## gaseous S3⁻, doublet, anion of: trisulfur
ωB97X-D3(BJ) results
sulfur-sulfur bond distance: 1.973 angstrom
S-S-S angle: 114 degrees